| Compound | Case | Functional | Remark | Result |
|---|---|---|---|---|
| wz-AlN containing substitutional C and O at anion-site fractions of 4.17% and 4.17%, respectively | no applied stress or strain, modeled with an Al$_{48}$C$_{2}$N$_{44}$O$_{2}$ cell | r²SCAN+rVV10 | - | mean Born effective charge of Al (perpendicular to c) 2.53 e; mean Born effective charge of Al (along c) 2.69 e; mean Born effective charge of N (perpendicular to c) -2.54 e; mean Born effective charge of N (along c) -2.70 e; mean Born effective charge of O (perpendicular to c) -2.38 e; mean Born effective charge of O (along c) -2.52 e |
| gadolinium-doped wurtzite AlN (4.17% of cation sites) | σ = 0, single SQS configuration, Al$_{46}$Gd$_{2}$N$_{48}$ | r²SCAN+rVV10 | - | mean Born effective charge of Al (perpendicular to c) 2.55 e; mean Born effective charge of Al (along c) 2.70 e; mean Born effective charge of Gd (perpendicular to c) 3.18 e; mean Born effective charge of Gd (along c) 3.31 e; mean Born effective charge of N (perpendicular to c) -2.57 e; mean Born effective charge of N (along c) -2.72 e |
| polar orthorhombic (Pca21) HfO2 with Al on 6.25% of the cation sites, Y on 6.25% of the cation sites and compensating vacancies on 3.12% of the O sites | stress-free, one quasi-random Hf28Al2Y2O62 cell | r²SCAN+rVV10 | the polar phase is strongly distorted | mean Born effective charge of Al 3.32 e; mean Born effective charge of Hf 5.13 e; mean Born effective charge of Y 3.93 e; mean Born effective charge of O -2.55 e |
| lutetium-doped wurtzite AlN (50% of cation sites) | σ = 0, single SQS configuration, Al$_{24}$Lu$_{24}$N$_{48}$ | r²SCAN+rVV10 | - | mean Born effective charge of Al (perpendicular to c) 2.68 e; mean Born effective charge of Al (along c) 2.80 e; mean Born effective charge of Lu (perpendicular to c) 2.85 e; mean Born effective charge of Lu (along c) 3.20 e; mean Born effective charge of N (perpendicular to c) -2.77 e; mean Born effective charge of N (along c) -3.00 e |
| wurtzite AlN with Mg on 16.7% of the cation sites and Ti on 16.7% of the cation sites | (0001) film at -2% biaxial strain, one quasi-random Al32Mg8Ti8N48 cell | r²SCAN+rVV10 | - | mean Born effective charge of Al (perpendicular to c) 2.63 e; mean Born effective charge of Al (along c) 2.76 e; mean Born effective charge of Mg (perpendicular to c) 1.87 e; mean Born effective charge of Mg (along c) 2.04 e; mean Born effective charge of Ti (perpendicular to c) 3.45 e; mean Born effective charge of Ti (along c) 3.63 e |
| wz-AlN:Mg,Hf with 16.7% Mg and 16.7% Hf as percentages of all cation sites | (0001) film, -2% epitaxial strain, one Al$_{32}$Mg$_{8}$Hf$_{8}$N$_{48}$ SQS supercell | r²SCAN+rVV10 | - | mean Born effective charge of Al (perpendicular to c) 2.60 e; mean Born effective charge of Al (along c) 2.71 e; mean Born effective charge of Mg (perpendicular to c) 1.84 e; mean Born effective charge of Mg (along c) 1.99 e; mean Born effective charge of Hf (perpendicular to c) 3.57 e; mean Born effective charge of Hf (along c) 3.86 e |
| wurtzite AlN with Zn on 8.33% of the cation sites and Hf on 8.33% of the cation sites | (0001) film at -3% biaxial strain, one quasi-random Al40Zn4Hf4N48 cell | r²SCAN+rVV10 | - | mean Born effective charge of Al (perpendicular to c) 2.57 e; mean Born effective charge of Al (along c) 2.70 e; mean Born effective charge of Zn (perpendicular to c) 1.71 e; mean Born effective charge of Zn (along c) 1.96 e; mean Born effective charge of Hf (perpendicular to c) 3.58 e; mean Born effective charge of Hf (along c) 4.06 e |
| tetragonal (P42/nmc) HfO2 with Al on 18.8% of the cation sites and compensating vacancies on 4.69% of the O sites | stress-free, one quasi-random Hf26Al6O61 cell | r²SCAN+rVV10 | the tetragonal cell is distorted, and is tetragonal only on average | mean Born effective charge of Al 3.22 e; mean Born effective charge of Hf 5.02 e; mean Born effective charge of O -2.46 e |
| wz-AlN:Mg,Hf with 12.5% Mg and 12.5% Hf as percentages of all cation sites | σ = 0, single SQS configuration, Al$_{36}$Mg$_{6}$Hf$_{6}$N$_{48}$ | r²SCAN+rVV10 | - | mean Born effective charge of Al (perpendicular to c) 2.59 e; mean Born effective charge of Al (along c) 2.74 e; mean Born effective charge of Hf (perpendicular to c) 3.50 e; mean Born effective charge of Hf (along c) 4.03 e; mean Born effective charge of Mg (perpendicular to c) 1.82 e; mean Born effective charge of Mg (along c) 2.03 e |
| oxygen-doped wurtzite AlN (6.25% of the anion sites) with 2.08% compensating cation vacancies | (0001) epilayer, biaxial strain ε$_{∥}$ = 0%, cell contents Al$_{47}$N$_{45}$O$_{3}$ | r²SCAN+rVV10 | - | mean Born effective charge of Al (perpendicular to c) 2.53 e; mean Born effective charge of Al (along c) 2.68 e; mean Born effective charge of N (perpendicular to c) -2.51 e; mean Born effective charge of N (along c) -2.63 e; mean Born effective charge of O (perpendicular to c) -1.99 e; mean Born effective charge of O (along c) -2.54 e |
| polar o-HfO$_{2}$ with 12.5% of the cations replaced by Al and 3.12% of the O sites left vacant as compensation | (111) film, 0% epitaxial strain, one Hf$_{28}$Al$_{4}$O$_{62}$ SQS supercell | r²SCAN+rVV10 | a more distorted form of the stress-free polar phase is lower | mean Born effective charge of Al 3.28 e; mean Born effective charge of Hf 5.10 e; mean Born effective charge of O -2.52 e |
| wurtzite AlN with Zn on 33.3% of the cation sites and Ta on 16.7% of the cation sites | stress-free, one quasi-random Al24Zn16Ta8N48 cell | r²SCAN+rVV10 | - | mean Born effective charge of Al (perpendicular to c) 2.72 e; mean Born effective charge of Al (along c) 2.84 e; mean Born effective charge of Ta (perpendicular to c) 3.98 e; mean Born effective charge of Ta (along c) 4.93 e; mean Born effective charge of Zn (perpendicular to c) 1.87 e; mean Born effective charge of Zn (along c) 1.99 e |
| wurtzite AlN with Fe on 16.7% of the cation sites | stress-free, one quasi-random Al40Fe8N48 cell | r²SCAN+rVV10 | an electronic state is unsure | mean Born effective charge of Al (perpendicular to c) 2.62 e; mean Born effective charge of Al (along c) 2.76 e; mean Born effective charge of Fe (perpendicular to c) 2.23 e; mean Born effective charge of Fe (along c) 2.52 e; mean Born effective charge of N (perpendicular to c) -2.55 e; mean Born effective charge of N (along c) -2.72 e |
| wz-AlN:Ca,Zr with 8.33% Ca and 8.33% Zr as percentages of all cation sites | (0001) film, 0% epitaxial strain, one Al$_{40}$Ca$_{4}$Zr$_{4}$N$_{48}$ SQS supercell | r²SCAN+rVV10 | - | mean Born effective charge of Al (perpendicular to c) 2.58 e; mean Born effective charge of Al (along c) 2.72 e; mean Born effective charge of Ca (perpendicular to c) 2.16 e; mean Born effective charge of Ca (along c) 2.34 e; mean Born effective charge of Zr (perpendicular to c) 3.84 e; mean Born effective charge of Zr (along c) 4.22 e |
| P21/c HfO$_{2}$ with 6.25% of the cations replaced by Al, charge-balanced by O vacancies at 1.56% site concentration | epitaxial constraint: polar phase (111), biaxial strain -2%, orientation of lowest energy for this phase, 1 SQS, Hf$_{30}$Al$_{2}$O$_{63}$ | r²SCAN+rVV10 | the monoclinic phase is strongly distorted | mean Born effective charge of Al 3.30 e; mean Born effective charge of Hf 5.11 e; mean Born effective charge of O -2.54 e |
| tetragonal P42/nmc HfO$_{2}$ with Al and Ta substituting 12.5% and 12.5% of the cations, respectively | σ = 0, single SQS configuration, Hf$_{24}$Al$_{4}$Ta$_{4}$O$_{64}$ | r²SCAN+rVV10 | the tetragonal cell is distorted, and is tetragonal only on average | mean Born effective charge of Al 3.29 e; mean Born effective charge of Hf 5.12 e; mean Born effective charge of Ta 6.09 e; mean Born effective charge of O -2.51 e |